With rev-vdW-DF2, we obtain for the Mo(CH3)Cl/Mo(110) adsorption system a d(Mo–Cl) in the adsorbate of 2.41 Å.